| crystal | symmetry | case | functional | remark | result |
|---|---|---|---|---|---|
| CdAs2 | I4122 | -1% biaxial strain in the (110) plane | r2SCAN | - | median energy of the optical transitions 3.374 eV; energy relative to the unstrained cell 1.976 meV/atom; mean in-plane stress, positive in tension -1.120 GPa |
| Ca2OsBiO6 | R-3 | - | HSE12 | doubtful: the result may have an error that comes from the set-up or the analysis | median energy of the optical transitions 7.335 eV |
| AlSCl | R3m, rhombohedral | +1.6% [11-20] uniaxial strain, lateral dimensions fixed | r²SCAN+D3(BJ) | - | median energy of the optical transitions 8.513 eV; energy relative to the unstrained cell 1.570 meV/atom; uniaxial stress, positive in tension 1.505 GPa |
| AgAlGeS₄ | C2, monoclinic | - | r2SCAN | - | median energy of the optical transitions 6.265 eV; energy relative to the I-4 order 51.26 meV/atom |